First-principles data

* Fe₅P₄O₁₆ (P1̄): r2SCAN+U maximum on-site magnetic moment 4.01 μ_B, magnetization 0.00 T, energy of the lowest non-ferromagnetic order relative to the ferromagnetic state -8 meV per magnetic atom
* NiAg₂Cl₄ (Cmmm): HSE (remark: the magnetic order is undecided) maximum on-site magnetic moment 1.70 μ_B, magnetization 0.00 T, energy of the lowest non-ferromagnetic order relative to the ferromagnetic state 0.0 meV per magnetic atom